| Formula | System | Theory | Remark | Result |
|---|---|---|---|---|
| isolated slab with 6 metal-atom layers built from bulk P42/nmc ZrO2 in the (110) orientation | indexed on a 3.6 × 3.6 × 5.2 Å cell, with 1 NH3 taken up on each face per 26 Å² cell | PBEsol on r2SCAN+rVV10 geometries | not checked against measurements; it may have no barrier to the lower form; only metastable | surface formation energy (mean of both faces, relative to the crystal and free NH3 at 0 K) 1.2 J m-2; relative energy ΔE taking the bulk m-phase (P21/c) and isolated NH3 at 0 K as zero 396.2 meV per cation; mean NH3 uptake energy per molecule, relative to the adsorbate-free film (negative if downhill) -1.107 eV |
| unsupported 8-cation-layer (100) slab cleaved from ferroelectric o-Hf0.5Zr0.5O2 (Pca21) | polar axis c, Hf and Zr in alternate planes, with 2 × (O replaced by 2 F) on each face per 26 Å² cell | HSE06 on r2SCAN+rVV10 geometries | not checked against measurements | surface formation energy (mean of both faces, relative to the crystal and free HF and H2O at 0 K) -1.1 J m-2; energy with respect to the bulk monoclinic (P21/c) phase and isolated HF and H2O molecules at 0 K -151.2 meV per cation; relative energy of the parent bulk polymorph, referenced to bulk monoclinic P21/c 66.5 meV per cation; ΔE per O → 2 F exchange vs. the bare slab (HF in, H2O out, negative if favorable) -2.029 eV; ΔE_vac (P+ surface minus P− surface) -0.22 eV; change in ionization potential relative to the bare film (from the bulk VBM, averaged over both surfaces) 1.63 eV |
| isolated slab with 5 metal-atom layers built from bulk P42/nmc HfO2 in the (101) orientation | indexed on a 3.6 × 3.6 × 5.2 Å cell, with 4 HF taken up on each face per 45 Å² cell | r2SCAN on r2SCAN+rVV10 geometries | not checked against measurements; it may have no barrier to the lower form; only metastable | surface formation energy (mean of both faces, relative to the crystal and free HF at 0 K) -1.1 J m-2; relative energy ΔE taking the bulk m-phase (P21/c) and isolated HF at 0 K as zero -147.3 meV per cation; mean HF uptake energy per molecule, relative to the adsorbate-free film (negative if downhill) -1.655 eV |